r²SCAN+rVV10//rev-vdW-DF2 predicts that the reaction Ti(N(CH3)2)2Cl2* → Ti(N(CH3)2)2Cl* + Cl* on Al-terminated Al3Ti(110) precovered with 8.6 C per nm² (supercell area of 1.4 nm²) (remark: the same calculation in rev-vdW-DF2 missed its lab check on clean surfaces' barriers; the surface itself rearranges; the layer rearranges into a lower form than its reference; it may split as it lands; the layer has a lower arrangement that the search missed; the barrier may be too high, as the path starts above the reactants' lowest state; counts from the reactant's rearranged layer; may include a further rebuilding of the surface; the barrier may be too low, as DFT didn't follow the whole path) has an activation energy from the adsorbed reactant of 0.44 eV.
ωB97M-V/SMD//B3LYP-D4 gives the aqueous cleavage of the Zn-O bond of Zn(OH)(H2O)2-OGa(OH)2(H2O) (a cluster model of an oxide of In, Ga, Zn or Sn, such as IGZO or ITO) by HF with H3O⁺ (3 further explicit waters, etchant at 1 mol/L, its parts already together, an alternative to the lowest path found, a path on which the metal first binds the new group) (remark: this method missed its lab check; the metal has fewer neighbors than in many solids, so may react far more easily than its film; the metal may hold too few waters; ωB97M-V's barriers on metals are below measured ones; forms with a further bridge, which can be much lower, were left out) an overall free-energy barrier ΔG‡ (25 °C, largest climb from the reactants or any earlier minimum) of 35.2 kJ mol⁻¹.
HSE06+D3(BJ)//r²SCAN+rVV10 predicts that an isolated Os adatom on a 1T-ZrS$_2$ monolayer (remark: the same calculation in r2SCAN+rVV10 missed its lab check on metal adatoms) has an energy change on adsorbing an isolated atom on the surface (negative if bound) of -5.185 eV.
r²SCAN+rVV10 predicts that a slab model of the tetragonal Hf$_{0.5}$Zr$_{0.5}$O$_2$ (001) surface (P42/nmc, free-standing, 6 cation layers) (hkl relative to a 3.6 Å × 3.6 Å × 5.2 Å cell, alternating Hf and Zr cation planes, each surface covered with 4 H$_2$O per 26 Å² cell) (remark: this method missed its lab check; the bare film is only metastable; it may have no barrier to the lower form; only metastable) has an average adsorption energy E$_{ads}$ per H$_2$O molecule, referenced to the clean slab (negative if favourable) of -1.041 eV.
r²SCAN+rVV10//rev-vdW-DF2 gives the reaction Al(N(CH3)2)2(dmap)* → Al(N(CH3)2)2* + dmap* on Al/Cu-terminated η2-CuAl(001) (axes b < c < a) (dmap: 1-dimethylamino-2-propoxide) (remark: the same calculation in rev-vdW-DF2 missed its lab check; the barrier may be too low, as DFT didn't follow the whole path) an activation energy from the adsorbed reactant of 1.19 eV and a transition-state level on the energy profile, with the gas-phase reactant as zero of -2.54 eV.
r²SCAN on HSE06 geometries gives In-site Pd in bixbyite indium oxide in Ia$\bar{3}$ (charge 0, spin 1/2, on the In site with 6 O at a mean 2.18 Å, about Ci symmetry, nucleus: O with 1 Pd at 2.06 Å and 3 In at 2.18 to 2.24 Å, 2.06 Å from the atom with the most spin, mean of 2 alike) (remark: in a test radical the isotropic part was over 25% off the all-electron value) an isotropic hyperfine interaction with the oxygen-17 nucleus of -14.3 MHz and an anisotropic ¹⁷O hyperfine coupling constant b (A∥ = a + 2b) of -2.66 MHz.
r²SCAN ΔSCF on HSE06 geometries predicts that a Ga atom (bonded to 3 O at 1.85 to 1.94 Å and 2 Zn at 2.74 to 2.79 Å; 1.6 Å from the defect's centre; 2.8 Å into the amorphous InGaZnO4 from the interface) at an O vacancy (charge 0; 2.2 Å into the amorphous InGaZnO4 from the interface) in a stack of a-SiO$_2$ on a-InGaZnO$_4$ (remark: atoms' shifts narrowly missed their lab check; one small model of the interface) has a Ga 2p binding energy shift with respect to the same atom without the defect of 0.01 eV.
r²SCAN ΔSCF predicts that an O atom (of a hydroxyl; neighbours Zn at 1.94 Å (which has 4 O), Zn at 2.04 Å (4 O), Zn at 2.14 Å (4 O); H at 0.971 Å; 0.97 Å from the defect) at an O vacancy holding two H (charge +2; as one H on metal and a hydroxyl; the missing O was bonded to 1 Ga and 3 Zn; nearest metals Ga at 1.7 Å, Zn at 2.1 Å, Zn at 2.3 Å, Zn at 2.9 Å and Ga at 3.4 Å) in amorphous ternary oxide containing gallium and zinc in a mole ratio of 1 to 2 (remark: a learned potential made the glass; without the cell's charged background, about 0.2 eV higher per unit of positive charge) has an oxygen 1s core-level binding energy minus its mean value in the film without defects of 2.10 eV.